Computed values

Crystal & Space group & Case & Functional & Remark & Result \\
\hline
Na2SnTe3 & Cmc21 & - & DFT-r2SCAN & - & electron effective mass 1.56 m_e \\
Zr2TaNi4Si4 & Imm2, No. 44 & - & MACE-MPA-0 (machine-learned potential) & - & bulk modulus K 177 GPa \\
PbSnZnTe3 & I4mm, No. 107 & - & DFT-PBEsol & - & heat of formation -0.21 eV atom⁻¹ \\
BiInCl6 & R-3, No. 148 & - & BEEF-vdW & doubtful & orientationally averaged effective hole mass (harmonic average) 1.972 m_e \\
Mg2ZnAl & Amm2 & - & r2SCAN+D4 & doubtful: it includes the strain energy of another functional's geometry & heat of formation -0.02 eV atom⁻¹ \\
PbCd2Se2Te & P3m1, No. 156 & - & DFT-r2SCAN & - & density 7.431 g/cm^3; mean nearest-neighbour distance 2.930 angstrom; a-axis lattice constant 4.221 angstrom; c lattice constant 10.39 angstrom; ⟨d⟩ from the Cd site to its 6 NNs 2.923 angstrom \\
Nb2Au4Cd3 & P-3m1, No. 164 & - & WC & - & D(E) averaged from about 0.2 eV below to about 0.2 eV above E_F 0.611 states/eV per atom \\
Na2ThSb2 & P-3m1, No. 164 & +1.5% shear, axes [1-100] and [11-20] & HISS & doubtful & electron effective mass 0.57 m_e \\
LuCrO4 & C2/c, No. 15 & in the unit cell of LuMoO4 & DFT-PBEsol & - & D(E) averaged from about 0.4 eV below to about 0.4 eV above E_F 0.344 states/eV per atom; spin polarisation in the vicinity of the Fermi level 94.38 %; largest local magnetic moment (spin contribution) 0.939 μ_B \\
CoPt2Pd3 & R32 & - & PBEsol+DMFT & - & largest long-lived d-shell local moment in the paramagnetic state 1.723 μ_B; largest instantaneous d-electron local moment 1.966 μ_B; quasiparticle mass enhancement factor m*/m_b 2.087 \\
RuF2Cl2 & Cmmm, No. 65 & - & DFT-PBEsol & not the ground state & magnetic moment per atom 0.40 Bohr magnetons per atom \\
C2H3InClN & P21/m, No. 11 & at 0.5 GPa & optB88-vdW & - & electron effective mass 0.08 m_e \\
NpAu2Sn2 & I4/mmm & - & DFT-PBEsol & not the ground state & computed bandgap energy 0.00 eV \\
LiScNiSi & F-43m, No. 216 & - & DFT-r2SCAN & - & heat of formation -0.67 eV atom⁻¹ \\
Sn2ZnBi2 & I4/mmm, No. 139 & - & DFT-HSE06 & - & D(E) averaged from about 0.2 eV below to about 0.2 eV above E_F 0.508 states/eV per atom \\
C15 TiCo2 & - & - & LAK & - & D(E) averaged from about 0.2 eV below to about 0.2 eV above E_F 1.341 states/eV per atom \\